Simulation summary

- C6H11NO4 [C2]: r2SCAN with spin–orbit coupling valence-band spin splitting 0.00 meV, spin-splitting energy ΔE (CB) 0.00 meV
- Li2Cd2TeO6 [C2/m]: r2SCAN with spin–orbit coupling valence-band spin splitting 0.00 meV, VB spin-splitting coefficient α 0.00 eV Å, spin-splitting energy ΔE (CB) 0.00 meV, conduction-band spin-splitting constant α 0.00 eV Å
- Rb3LaBi2S6 [C2/m]: r2SCAN with spin–orbit coupling valence-band spin splitting 0.00 meV, VB spin-splitting coefficient α 0.00 eV Å, spin-splitting energy ΔE (CB) 0.00 meV, conduction-band spin-splitting constant α 0.00 eV Å
- Fr3Al2H9 [P63/mmc]: r2SCAN with spin–orbit coupling valence-band spin splitting 0.00 meV, VB spin-splitting coefficient α 0.00 eV Å, spin-splitting energy ΔE (CB) 0.00 meV, conduction-band spin-splitting constant α 0.00 eV Å
- Sr2ZnPdO5 [Cmc21]: r2SCAN with spin–orbit coupling valence-band spin splitting 0.00 meV, spin-splitting energy ΔE (CB) 0.00 meV
- LiMgVO4 [Cmcm]: r2SCAN with spin–orbit coupling valence-band spin splitting 0.00 meV, VB spin-splitting coefficient α 0.00 eV Å, spin-splitting energy ΔE (CB) 0.00 meV, conduction-band spin-splitting constant α 0.00 eV Å
- CeAgCl5 [C2/c]: r2SCAN with spin–orbit coupling valence-band spin splitting 0.00 meV, VB spin-splitting coefficient α 0.00 eV Å, spin-splitting energy ΔE (CB) 0.00 meV, conduction-band spin-splitting constant α 0.00 eV Å
- Rb2UZrO6 [Fm-3m]: r2SCAN with spin–orbit coupling valence-band spin splitting 0.00 meV, VB spin-splitting coefficient α 0.00 eV Å, spin-splitting energy ΔE (CB) 0.00 meV, conduction-band spin-splitting constant α 0.00 eV Å
- C16H24Br4N2Zn [P1]: r2SCAN with spin–orbit coupling valence-band spin splitting 12 meV, VB spin-splitting coefficient α 0.09 eV Å, spin-splitting energy ΔE (CB) 0.00 meV
- Na2Tl2B10O17 [C2/c]: r2SCAN with spin–orbit coupling valence-band spin splitting 0.00 meV, VB spin-splitting coefficient α 0.00 eV Å, spin-splitting energy ΔE (CB) 0.00 meV, conduction-band spin-splitting constant α 0.00 eV Å
- CsYTe4 [P4/nbm]: r2SCAN with spin–orbit coupling valence-band spin splitting 0.00 meV, VB spin-splitting coefficient α 0.00 eV Å, spin-splitting energy ΔE (CB) 0.00 meV, conduction-band spin-splitting constant α 0.00 eV Å
- RbYbCl3 [P63/mmc]: r2SCAN with spin–orbit coupling valence-band spin splitting 0.00 meV, VB spin-splitting coefficient α 0.00 eV Å, spin-splitting energy ΔE (CB) 0.00 meV, conduction-band spin-splitting constant α 0.00 eV Å
- LuNbN2 [P63/mmc]: r2SCAN with spin–orbit coupling valence-band spin splitting 0.00 meV, VB spin-splitting coefficient α 0.00 eV Å, spin-splitting energy ΔE (CB) 0.00 meV, conduction-band spin-splitting constant α 0.00 eV Å
- LiSr2TcH6 [P-3m1]: r2SCAN with spin–orbit coupling valence-band spin splitting 0.00 meV, VB spin-splitting coefficient α 0.00 eV Å, spin-splitting energy ΔE (CB) 0.00 meV, conduction-band spin-splitting constant α 0.00 eV Å
- TlPO4·H2O [P-1]: r2SCAN with spin–orbit coupling valence-band spin splitting 0.00 meV, VB spin-splitting coefficient α 0.00 eV Å, spin-splitting energy ΔE (CB) 0.00 meV, conduction-band spin-splitting constant α 0.00 eV Å
- W11MoO36 [Pmmm]: r2SCAN with spin–orbit coupling valence-band spin splitting 0.00 meV, VB spin-splitting coefficient α 0.00 eV Å, spin-splitting energy ΔE (CB) 0.00 meV, conduction-band spin-splitting constant α 0.00 eV Å
- Cs2Li2HfPo4 [C222]: r2SCAN with spin–orbit coupling valence-band spin splitting 17 meV, VB spin-splitting coefficient α 0.29 eV Å, spin-splitting energy ΔE (CB) 13 meV, conduction-band spin-splitting constant α 0.27 eV Å
- C21H15ClO2S [P-1]: r2SCAN with spin–orbit coupling valence-band spin splitting 0.00 meV, VB spin-splitting coefficient α 0.00 eV Å, spin-splitting energy ΔE (CB) 0.00 meV, conduction-band spin-splitting constant α 0.00 eV Å
- KBeInF4 [P21/m]: r2SCAN with spin–orbit coupling valence-band spin splitting 0.00 meV, VB spin-splitting coefficient α 0.00 eV Å, spin-splitting energy ΔE (CB) 0.00 meV, conduction-band spin-splitting constant α 0.00 eV Å
- K2SrCaF6 [P21/c]: r2SCAN with spin–orbit coupling valence-band spin splitting 0.00 meV, VB spin-splitting coefficient α 0.00 eV Å, spin-splitting energy ΔE (CB) 0.00 meV, conduction-band spin-splitting constant α 0.00 eV Å
- CaSn3S4 [Pm]: r2SCAN with spin–orbit coupling valence-band spin splitting 9 meV, spin-splitting energy ΔE (CB) 64 meV
- C7H5ClN2O [P21/c]: r2SCAN with spin–orbit coupling valence-band spin splitting 0.00 meV, VB spin-splitting coefficient α 0.00 eV Å, spin-splitting energy ΔE (CB) 0.00 meV, conduction-band spin-splitting constant α 0.00 eV Å
- CuScSnSe3 [P21/m]: r2SCAN with spin–orbit coupling valence-band spin splitting 0.00 meV, VB spin-splitting coefficient α 0.00 eV Å, spin-splitting energy ΔE (CB) 0.00 meV, conduction-band spin-splitting constant α 0.00 eV Å
- La2OTe2 [Ibam]: r2SCAN with spin–orbit coupling valence-band spin splitting 0.00 meV, VB spin-splitting coefficient α 0.00 eV Å, spin-splitting energy ΔE (CB) 0.00 meV, conduction-band spin-splitting constant α 0.00 eV Å